crystal  symmetry  functional  remark  highest optical phonon frequency at Γ [1/cm]
BaGe2I6  R-3m  r2SCAN+rVV10  without LO-TO splitting  165